We ran HSE06+SOC on conduction-band electrons in CsCl-type ZrRu and found that its 900 K Seebeck coefficient when doped to 1e+18 carriers per cubic centimeter is 12 μV K⁻¹, its 900 K Seebeck coefficient when doped to 1e+19 carriers per cubic centimeter is 12 μV K⁻¹, its 900 K Seebeck coefficient when doped to 1e+20 carriers per cubic centimeter is 11 μV K⁻¹ and its 900 K Seebeck coefficient when doped to 1e+21 carriers per cubic centimeter is 10 μV K⁻¹. We ran HSE06+SOC on conduction-band electrons in Lu3BiO3 (space group #12) and found that its 900 K Seebeck coefficient when doped to 1e+18 carriers per cubic centimeter is 314 μV K⁻¹, its 900 K Seebeck coefficient when doped to 1e+19 carriers per cubic centimeter is 292 μV K⁻¹, its 900 K Seebeck coefficient when doped to 1e+20 carriers per cubic centimeter is -137 μV K⁻¹ and its 900 K Seebeck coefficient when doped to 1e+21 carriers per cubic centimeter is -160 μV K⁻¹. We ran HSE06+SOC on holes in Li4SnS4 (space group Pnma) and found that its 900 K Seebeck coefficient when doped to 1e+18 carriers per cubic centimeter is 732 μV K⁻¹, its 900 K Seebeck coefficient when doped to 1e+19 carriers per cubic centimeter is 534 μV K⁻¹, its 900 K Seebeck coefficient when doped to 1e+20 carriers per cubic centimeter is 340 μV K⁻¹ and its 900 K Seebeck coefficient when doped to 1e+21 carriers per cubic centimeter is 164 μV K⁻¹. When holes in BaCa2Sb2 (space group #164) is calculated with r2SCAN+SOC, the 900 K Seebeck coefficient when doped to 1e+18 carriers per cubic centimeter is 732 μV K⁻¹, the 900 K Seebeck coefficient when doped to 1e+19 carriers per cubic centimeter is 543 μV K⁻¹, the 900 K Seebeck coefficient when doped to 1e+20 carriers per cubic centimeter is 349 μV K⁻¹ and the 900 K Seebeck coefficient when doped to 1e+21 carriers per cubic centimeter is 174 μV K⁻¹. We ran HSE06+SOC on conduction-band electrons in SnSiF6 (space group #225) and found that its 900 K Seebeck coefficient when doped to 1e+18 carriers per cubic centimeter is -723 μV K⁻¹, its 900 K Seebeck coefficient when doped to 1e+19 carriers per cubic centimeter is -524 μV K⁻¹, its 900 K Seebeck coefficient when doped to 1e+20 carriers per cubic centimeter is -328 μV K⁻¹ and its 900 K Seebeck coefficient when doped to 1e+21 carriers per cubic centimeter is -143 μV K⁻¹. We ran r2SCAN+SOC on holes in La2ZnO4 (space group #62) and found that its 900 K Seebeck coefficient when doped to 1e+18 carriers per cubic centimeter is 820 μV K⁻¹, its 900 K Seebeck coefficient when doped to 1e+19 carriers per cubic centimeter is 622 μV K⁻¹, its 900 K Seebeck coefficient when doped to 1e+20 carriers per cubic centimeter is 423 μV K⁻¹ and its 900 K Seebeck coefficient when doped to 1e+21 carriers per cubic centimeter is 226 μV K⁻¹. When holes in Cu2ScInO4 (space group #164) is calculated with r2SCAN+SOC (remark: The undoped crystal's own electrons and holes change the coefficient by 10 μV/K or more up to 10¹⁹ per cm³ at 900 K, and the second set's often at heavier doping and lower temperature too. Those values hang on the gap, and on giving electrons and holes the same relaxation time. r2SCAN usually makes a gap too narrow. HSE06 gives these bands a gap of 2.10 eV), the 900 K Seebeck coefficient when doped to 1e+18 carriers per cubic centimeter is 100 μV K⁻¹, the 900 K Seebeck coefficient when doped to 1e+19 carriers per cubic centimeter is 656 μV K⁻¹, the 900 K Seebeck coefficient when doped to 1e+20 carriers per cubic centimeter is 482 μV K⁻¹ and the 900 K Seebeck coefficient when doped to 1e+21 carriers per cubic centimeter is 282 μV K⁻¹. When holes in ZnSnAsP (space group #24) is calculated with HSE06+SOC, the 900 K Seebeck coefficient when doped to 1e+18 carriers per cubic centimeter is 640 μV K⁻¹, the 900 K Seebeck coefficient when doped to 1e+19 carriers per cubic centimeter is 444 μV K⁻¹, the 900 K Seebeck coefficient when doped to 1e+20 carriers per cubic centimeter is 256 μV K⁻¹ and the 900 K Seebeck coefficient when doped to 1e+21 carriers per cubic centimeter is 108 μV K⁻¹. We ran r2SCAN+SOC on holes in GaAl3Sb4 (space group #215) (remark: The undoped crystal's own electrons and holes change the coefficient by 10 μV/K or more up to 10¹⁸ per cm³ at 900 K, and the second set's often at heavier doping and lower temperature too. Those values hang on the gap, and on giving electrons and holes the same relaxation time. r2SCAN usually makes a gap too narrow. HSE06 gives these bands a gap of 0.90 eV) and found that its 900 K Seebeck coefficient when doped to 1e+18 carriers per cubic centimeter is 224 μV K⁻¹, its 900 K Seebeck coefficient when doped to 1e+19 carriers per cubic centimeter is 382 μV K⁻¹, its 900 K Seebeck coefficient when doped to 1e+20 carriers per cubic centimeter is 206 μV K⁻¹ and its 900 K Seebeck coefficient when doped to 1e+21 carriers per cubic centimeter is 85 μV K⁻¹. When holes in montroydite (HgO) (space group Pnma) is calculated with HSE06+SOC, the 900 K Seebeck coefficient when doped to 1e+18 carriers per cubic centimeter is 806 μV K⁻¹, the 900 K Seebeck coefficient when doped to 1e+19 carriers per cubic centimeter is 608 μV K⁻¹, the 900 K Seebeck coefficient when doped to 1e+20 carriers per cubic centimeter is 410 μV K⁻¹ and the 900 K Seebeck coefficient when doped to 1e+21 carriers per cubic centimeter is 219 μV K⁻¹. We ran r2SCAN+SOC on conduction-band electrons in AgHg2InS4 (space group #121) (remark: The undoped crystal's own electrons and holes change the coefficient by 10 μV/K or more up to 10¹⁸ per cm³ at 600 K and up to 10¹⁹ at 900 K, and the second set's often at heavier doping and lower temperature too. Those values hang on the gap, and on giving electrons and holes the same relaxation time. r2SCAN usually makes a gap too narrow. HSE06 gives these bands a gap of 0.90 eV) and found that its 900 K Seebeck coefficient when doped to 1e+18 carriers per cubic centimeter is -128 μV K⁻¹ and its 900 K Seebeck coefficient when doped to 1e+19 carriers per cubic centimeter is -134 μV K⁻¹. When holes in Ba3CaGe2 (space group #72) is calculated with HSE06+SOC, the 900 K Seebeck coefficient when doped to 1e+18 carriers per cubic centimeter is -48 μV K⁻¹, the 900 K Seebeck coefficient when doped to 1e+19 carriers per cubic centimeter is 166 μV K⁻¹, the 900 K Seebeck coefficient when doped to 1e+20 carriers per cubic centimeter is 228 μV K⁻¹ and the 900 K Seebeck coefficient when doped to 1e+21 carriers per cubic centimeter is 84 μV K⁻¹. When holes in BaTa6O16 (space group Amm2) is calculated with HSE06+SOC, the 900 K Seebeck coefficient when doped to 1e+18 carriers per cubic centimeter is 745 μV K⁻¹, the 900 K Seebeck coefficient when doped to 1e+19 carriers per cubic centimeter is 546 μV K⁻¹, the 900 K Seebeck coefficient when doped to 1e+20 carriers per cubic centimeter is 349 μV K⁻¹ and the 900 K Seebeck coefficient when doped to 1e+21 carriers per cubic centimeter is 162 μV K⁻¹. We ran r2SCAN+SOC on holes in PdP2 (space group #15) (remark: The undoped crystal's own electrons and holes change the coefficient by 10 μV/K or more up to 10¹⁸ per cm³ at 600 K and up to 10¹⁹ at 900 K, and the second set's often at heavier doping and lower temperature too. Those values, of which some even have their sign reversed, hang on the gap, and on giving electrons and holes the same relaxation time. r2SCAN usually makes a gap too narrow. HSE06 gives these bands a gap of 0.99 eV) and found that its 900 K Seebeck coefficient when doped to 1e+18 carriers per cubic centimeter is -107 μV K⁻¹, its 900 K Seebeck coefficient when doped to 1e+19 carriers per cubic centimeter is 157 μV K⁻¹, its 900 K Seebeck coefficient when doped to 1e+20 carriers per cubic centimeter is 338 μV K⁻¹ and its 900 K Seebeck coefficient when doped to 1e+21 carriers per cubic centimeter is 153 μV K⁻¹. We ran HSE06+SOC on holes in Cs2Zn3S4 (space group #72) and found that its 900 K Seebeck coefficient when doped to 1e+18 carriers per cubic centimeter is 778 μV K⁻¹, its 900 K Seebeck coefficient when doped to 1e+19 carriers per cubic centimeter is 579 μV K⁻¹, its 900 K Seebeck coefficient when doped to 1e+20 carriers per cubic centimeter is 382 μV K⁻¹ and its 900 K Seebeck coefficient when doped to 1e+21 carriers per cubic centimeter is 194 μV K⁻¹. When conduction-band electrons in ZrAs2O7 (space group #15) is calculated with r2SCAN+SOC, the 900 K Seebeck coefficient when doped to 1e+18 carriers per cubic centimeter is -712 μV K⁻¹, the 900 K Seebeck coefficient when doped to 1e+19 carriers per cubic centimeter is -514 μV K⁻¹, the 900 K Seebeck coefficient when doped to 1e+20 carriers per cubic centimeter is -317 μV K⁻¹ and the 900 K Seebeck coefficient when doped to 1e+21 carriers per cubic centimeter is -129 μV K⁻¹. When conduction-band electrons in Cu2MgSiTe3S (space group #8) is calculated with HSE06+SOC, the 900 K Seebeck coefficient when doped to 1e+18 carriers per cubic centimeter is -588 μV K⁻¹, the 900 K Seebeck coefficient when doped to 1e+19 carriers per cubic centimeter is -393 μV K⁻¹, the 900 K Seebeck coefficient when doped to 1e+20 carriers per cubic centimeter is -216 μV K⁻¹ and the 900 K Seebeck coefficient when doped to 1e+21 carriers per cubic centimeter is -107 μV K⁻¹. We ran HSE06+SOC on holes in TaRuAs (space group #216) and found that its 900 K Seebeck coefficient when doped to 1e+18 carriers per cubic centimeter is 746 μV K⁻¹, its 900 K Seebeck coefficient when doped to 1e+19 carriers per cubic centimeter is 555 μV K⁻¹, its 900 K Seebeck coefficient when doped to 1e+20 carriers per cubic centimeter is 359 μV K⁻¹ and its 900 K Seebeck coefficient when doped to 1e+21 carriers per cubic centimeter is 178 μV K⁻¹. When conduction-band electrons in SnGeS2 (space group #26) is calculated with r2SCAN+SOC (remark: The undoped crystal's own electrons and holes change the coefficient by 10 μV/K or more up to 10¹⁸ per cm³ at 900 K, and the second set's often at heavier doping and lower temperature too. Those values hang on the gap, and on giving electrons and holes the same relaxation time. r2SCAN usually makes a gap too narrow. HSE06 gives these bands a gap of 1.28 eV), the 900 K Seebeck coefficient when doped to 1e+18 carriers per cubic centimeter is -628 μV K⁻¹, the 900 K Seebeck coefficient when doped to 1e+19 carriers per cubic centimeter is -447 μV K⁻¹, the 900 K Seebeck coefficient when doped to 1e+20 carriers per cubic centimeter is -258 μV K⁻¹ and the 900 K Seebeck coefficient when doped to 1e+21 carriers per cubic centimeter is -116 μV K⁻¹. We ran HSE06+SOC on electrons in AgBiOS (space group P4/nmm) and found that its 900 K Seebeck coefficient when doped to 1e+18 carriers per cubic centimeter is -494 μV K⁻¹, its 900 K Seebeck coefficient when doped to 1e+19 carriers per cubic centimeter is -305 μV K⁻¹ and its 900 K Seebeck coefficient when doped to 1e+20 carriers per cubic centimeter is -144 μV K⁻¹. We ran r2SCAN+SOC on conduction-band electrons in LiSr2SiO4F (space group #11) and found that its 900 K Seebeck coefficient when doped to 1e+18 carriers per cubic centimeter is -544 μV K⁻¹, its 900 K Seebeck coefficient when doped to 1e+19 carriers per cubic centimeter is -348 μV K⁻¹ and its 900 K Seebeck coefficient when doped to 1e+20 carriers per cubic centimeter is -164 μV K⁻¹. When holes in AgScP2S6 (space group #163) is calculated with HSE06+SOC, the 900 K Seebeck coefficient when doped to 1e+18 carriers per cubic centimeter is 830 μV K⁻¹, the 900 K Seebeck coefficient when doped to 1e+19 carriers per cubic centimeter is 631 μV K⁻¹, the 900 K Seebeck coefficient when doped to 1e+20 carriers per cubic centimeter is 433 μV K⁻¹ and the 900 K Seebeck coefficient when doped to 1e+21 carriers per cubic centimeter is 234 μV K⁻¹. When holes in Li2In2SiS6 (space group #9) is calculated with r2SCAN+SOC, the 900 K Seebeck coefficient when doped to 1e+18 carriers per cubic centimeter is 754 μV K⁻¹, the 900 K Seebeck coefficient when doped to 1e+19 carriers per cubic centimeter is 555 μV K⁻¹, the 900 K Seebeck coefficient when doped to 1e+20 carriers per cubic centimeter is 358 μV K⁻¹ and the 900 K Seebeck coefficient when doped to 1e+21 carriers per cubic centimeter is 170 μV K⁻¹. When holes in CaSnS2F (space group #129) is calculated with r2SCAN+SOC (remark: The undoped crystal's own electrons and holes change the coefficient by 10 μV/K or more up to 10²⁰ per cm³ at 300 K, up to 10²¹ at 600 K and up to 10²¹ at 900 K, and the second set's often at heavier doping and lower temperature too. Those values, of which some even have their sign reversed, hang on the overlap, and on giving electrons and holes the same relaxation time. r2SCAN can close a real gap), the 900 K Seebeck coefficient when doped to 1e+18 carriers per cubic centimeter is -8 μV K⁻¹, the 900 K Seebeck coefficient when doped to 1e+19 carriers per cubic centimeter is -8 μV K⁻¹, the 900 K Seebeck coefficient when doped to 1e+20 carriers per cubic centimeter is -9 μV K⁻¹ and the 900 K Seebeck coefficient when doped to 1e+21 carriers per cubic centimeter is -12 μV K⁻¹.